DFT-PBEsol run on hydroxylated (101) face of α-cristobalite SiO2 with 4.9 OH nm⁻² present as single silanols, band of the Si-O stretch of O bonded to Hf and Si (mixed with the Hf-O stretch of O bonded to Hf and Si; one mode per cell) at the reacting site after the step O-Hf(C5H5)2Cl* + H2O → O-Hf(C5H5)2(OH)* + HCl (earlier: HfCp2Cl2 binds at O-H and loses Cl as HCl), 1.6 nm² per periodic cell (remark: not checked against measurements; another conformer than in r2SCAN+rVV10; the product may have lower forms) finished: IR intensity per cell with the field normal to the surface = 380 km/mol